We ran r2SCAN on Ag2CuAsSe4 (Aem2) and found that its density of electronic states g(E) within roughly 0.4 eV on either side of the Fermi level is 0.497 states/eV per atom.
We ran PET-MAD-S 1.6 (machine-learned potential) on Mg2Cd2S2TeSe (P4/mmm) and found that its elastic constant C<sub>44</sub> is 32.98 GPa, its Poisson's ratio (Hill) is 0.276, its polycrystalline P-wave velocity is 4.719 km s⁻¹, its polycrystalline shear wave velocity is 2.626 km s⁻¹ and its Debye temperature derived from elastic moduli is 310.1 K.
We ran rVV10 on ordered In<sub>0.5</sub>Ga<sub>0.5</sub>S<sub>0.5</sub>Se<sub>0.5</sub> (R3m, rhombohedral) (biaxial ε<sub>∥</sub> = -0.8%, (0001) plane) (remark: doubtful: the gap is so narrow that the bands may be inverted) and found that its effective mass of electrons is 0.08 mₑ.
When Ti2CrIr2NiIn2 (P-4m2) is calculated with BEEF-vdW, the density of electronic states g(E) within roughly 0.2 eV on either side of the Fermi level is 0.593 states/eV per atom, the spin polarization P close to the Fermi level is -25.21 % and the maximum spin magnetic moment on a single atom is 2.033 μ_B.
When CoPd2Ni4 (R3m) is calculated with EAM (force field), the lowest Γ-point phonon frequency excluding acoustic modes (imaginary reported as negative) is 48.18 cm-1.
When Ba3Mg3In2Ga (P-62m) is calculated with AM05, the computed VBM–CBM gap is 0.00 eV.
When Hf1 Pd3 Si5 (Imm2, orthorhombic) is calculated with r2SCAN, the density of electronic states g(E) within roughly 0.2 eV on either side of the Fermi level is 0.310 states/eV per atom.
When C6 Hf1 Ta6 V2 (Immm, orthorhombic) is calculated with r2SCAN, the density of electronic states g(E) within roughly 0.4 eV on either side of the Fermi level is 0.431 states/eV per atom.
When Co1 Ni1 P1 (P4/nmm, tetragonal) is calculated with HSEsol (remark: doubtful: the average over energy may be far from the value at the Fermi level itself, and can even change the other way), the density of electronic states g(E) within roughly 0.2 eV on either side of the Fermi level is 0.075 states/eV per atom.
We ran vdW-DF-cx on Ca3 O7 Sn2 (I4/mmm, tetragonal) and found that its effective mass of electrons is 0.33 mₑ.
When CsRbZnFeH6 (P3m1) is calculated with LDA (remark: doubtful), the hole effective mass m<sub>h</sub>* harmonically averaged over directions is 7.524 mₑ.
When Au4 Pd3 Sc2 (C2/m, monoclinic) is calculated with r2SCAN, the volume is 16.9 Å³/atom.
We ran optB88-vdW on C20H8S2 (P21/c) and found that its computed direct band gap is 2.051 eV.
When As2 Cs1 Mg3 P1 Zn1 (Pmm2, orthorhombic) (biaxial ε<sub>∥</sub> = -1.5%, (010) plane) is calculated with r2SCAN, the effective mass of electrons is 0.33 mₑ.
When Sn2GeSe6 (P-3m1) is calculated with rev-vdW-DF2, the formation energy from the elements is -0.25 eV atom⁻¹.
When Gd3S2F4 (I4/mmm) (-1.5% uniaxial strain along [001]) is calculated with HSEsol, the magnetic moment per atom is 2.34 μB per atom.